DFT results

a-SiO2 with an OH site density of 4.1 sites/nm², W(CO)6 adsorbed on a full inhibitor layer of (dimethylamino)trimethylsilane (bound by SiMe3(NMe2) + H* → SiC3H9* + C2H7N; 2.8 per nm²), less one molecule per cell,, 1.45 nm² of surface per supercell
functional: transition-state theory on rev-vdW-DF2//r²SCAN+rVV10
remark: not checked against measurements; one patch of a glass that a learned potential made; the slab has a lower form; with estimated vibrations
Arrhenius activation energy of molecular desorption at 250 °C: 0.39 eV
log10(k_des/s⁻¹) for molecular desorption at 150 °C: 11.8
log10(k_des/s⁻¹) for molecular desorption at 250 °C: 12.8